DFT (PBEsol) run on rhodium (space group Fm-3m), copper atoms randomly occupying rhodium lattice sites, defect-to-lattice-site ratio 12.0:100 finished: minimum interatomic distance r_min for Cu-Cu pairs = 2.57 Å, d_min(Cu–Rh) = 2.61 Å, minimum interatomic distance r_min for Rh-Rh pairs = 2.60 Å